Calculated properties

PBEsol gives the (11-20) surface of Sr2Ag2PBi (space group P3m1) (6.9 Å film) a conduction band minimum below the vacuum level of 3.07 eV. r2SCAN predicts that the (11-20) surface of In3GaAsSb3 (space group R3m) (8.9 Å film) has a conduction band minimum below the vacuum level of 3.85 eV. HSE12s predicts that the (010) surface of HgTl2SnI4 (space group C2/m) (9.3 Å film) has a conduction band minimum below the vacuum level of 3.15 eV. PBEsol predicts that the (010) surface of In2Ga3P2Sb3 (space group Cm) (8.5 Å film) has a conduction band minimum below the vacuum level of 4.00 eV. HSE06 gives the In$_{2}$SeS(110) surface (space group #31) (3.8-Å-thick slab) a conduction band minimum below the vacuum level of 4.40 eV. EV93 gives a thin film exposing the (11-20) face of TlCdInBr$_{6}$ (t ≈ 10 Å, outermost Br atoms replaced with Cl) a conduction band minimum below the vacuum level of 3.56 eV. EV93 predicts that the PtSiS(100) surface (space group #29) (11.5-Å-thick slab) has a conduction band minimum below the vacuum level of 4.33 eV. r2SCAN predicts that a neutral Mg vacancy in a sheet of MgSn3O4 (32-atom cell) (remark: doubtful) has a conduction band minimum below the vacuum level of 4.62 eV.